Compound, System, Functional, Remark, "Huang Rhys factor (charge +2, from the geometry of charge +1)", "Effective phonon energy (charge +2, along the +2/+1 configuration coordinate) [meV]", "Huang Rhys factor (charge +1, from the geometry of charge +2)", "Effective phonon energy (charge +1, along the +2/+1 configuration coordinate) [meV]", Emission width at 0 K (electron capture at charge +2) [eV]
α-quartz SiO₂, "P at the O position, net spin moment: 1 μB for charge +2, 2 μB for charge +1, metastable defect configuration for charge +1", HSE06, it has rearranged away from the named sites; one vibration describes it poorly; such values missed their lab check, 47, 33, 200, 15, 0.70